Pb(111) on SnO2(100) (rutile structure) / r2SCAN+rVV10 with HSE06 band edges / n-type Schottky barrier height -0.767 eV
monolayer arsenene on CoSi2(111) / r2SCAN+rVV10 with HSE06 band edges (remark: this method failed a lab check: a barrier's change between two contacts, against spectra) / n-type Schottky barrier height 0.823 eV / p-type Schottky barrier height 1.28 eV
In(101) on LiYF4(101) (scheelite structure) / r2SCAN+rVV10 with HSE06 band edges / n-type Schottky barrier height 3.59 eV
orthorhombic BaCu₄S₃(011) with a cubic Al(110) overlayer / r2SCAN+rVV10 with HSE06 band edges (remark: this method failed a lab check: a barrier's change between two metals on one substrate) / n-type Schottky barrier height 0.0516 eV / p-type Schottky barrier height 0.815 eV
WSi₂ contact to GaP(110) / r2SCAN with HSE06 band edges (remark: this method failed a lab check: a barrier's change between two contacts on one III–V crystal; this method failed a lab check: a barrier's change between two nitrides or other such compounds on Si or Ge) / n-type Schottky barrier height 1.14 eV / p-type Schottky barrier height 1.09 eV
cubic Gd₂Sn₂O₇(110) with a hexagonal ZrB₂(112̄0) overlayer / r2SCAN+rVV10 with HSE06 band edges (remark: this method failed a lab check: a barrier's change between two metals on one substrate; 4f levels left out) / n-type Schottky barrier height 1.16 eV / p-type Schottky barrier height 3.39 eV
Mg contact to Si(001) / r2SCAN with HSE06 band edges / n-type Schottky barrier height 0.236 eV / p-type Schottky barrier height 0.883 eV; vs observed: Mg on Si: Schottky barrier for electrons = 0.4 eV (300 K, n-type, approximate), Schottky barrier for holes = 0.56 eV (single crystal, (111) face, p-type, C-V)
Os(0001) bonded to Sc₂O₃(110) (bixbyite type) / r2SCAN+rVV10 with HSE06 band edges / n-type Schottky barrier height 2.29 eV